First-principles data

When a neutral Te antisite on the In site in copper indium telluride (CuInTe2) (R3m, No. 160) (28-atom cell, from the pure elements) is calculated with r2SCAN+D3(BJ) (remark: doubtful: it includes the strain energy of another functional's geometry), the defect formation energy is 1.83 eV.